First-principles data

According to PBEsol ΔSCF on r2SCAN+rVV10 geometries, a surface Cu atom (bonded to 9 Cu, and to O of the adsorbate; 0.1 Å above the adsorbate-free surface's top heavy atom) beside intact adsorbed acetone on clean (111) surface of copper (coverage = 1.14/nm2) has a Cu 2p3/2 core-electron binding energy (CEBE) from E$_F$ on a scale anchored to one measured line of 932.47 eV and a binding energy offset of the copper 2p3/2 photoemission peak from the substrate's own peak of -0.34 eV.